| Crystal | Case | Method | Remark | ¹⁷O quadrupole coupling C_Q (eQV_zz/h) [MHz] |
|---|---|---|---|---|
| InGaZnO4 in a low-density amorphous state at 5.53 g/cm³ | O atom (bonded to 1 In and 2 Ga; 2.45 Å from the defect) at an O vacancy (charge 0; the missing O was bonded to 2 Ga and 3 Zn; nearest metals Zn at 1.7 Å, Ga at 1.7 Å, Ga at 2.3 Å, Zn at 2.4 Å and Zn at 2.5 Å) | LAK on r2SCAN geometries | such values missed their lab check; a learned potential made the glass | 4.80 |